DFT results

Q: What does ωB97M-V//ωB97X-D3(BJ) give for the gas-phase dissociative ionization e⁻ + NbCl4(OSiMe3) → NbCl3(OSiMe3)⁺ + Cl + 2 e⁻ (remark: not checked against measurements)?
A: The thermochemical threshold energy at 0 K is 9.98 eV.

Task: estimate the ωB97M-V/SMD//B3LYP-D4 result for the aqueous cleavage of the Si-O bond of SiF3-OSi(OH)3 (a cluster model of SiO2) by OH⁻ (4 further explicit waters, etchant at 1 mol/L, associative path) (remark: this method missed its lab check).
Answer: Gibbs energy barrier at 25 °C (largest rise from the reactants or any minimum reached first) 65.9 kJ/mol and log10 of the Eyring rate per bond in s⁻¹ (25 °C, 1 mol/L of etchant) 1.3

Task: estimate the optB88-vdW//rev-vdW-DF2 result for the reaction SiBrI3* → SiI3* + Br* on Si-terminated C49-TiSi2(021) (axes a < c < b) (remark: not checked against measurements; the surface itself rearranges; an adsorbate has partly split).
Answer: reaction energy (each species adsorbed separately) -1.58 eV

Q: What does r²SCAN give for an O atom (bonded to 2 Ga and 1 Zn; 3.95 Å from the defect) at interstitial H (charge +1; as a hydroxyl; nearest metals Zn at 2.3 Å, Zn at 2.3 Å, Zn at 2.4 Å, Zn at 2.6 Å and Zn at 2.9 Å) in amorphous Ga-Zn oxide (Ga:Zn = 1:5) (remark: such values missed their lab check; a learned potential made the glass)?
A: The quadrupole coupling C_Q of ¹⁷O is 5.97 MHz and the field-gradient asymmetry η is 0.61.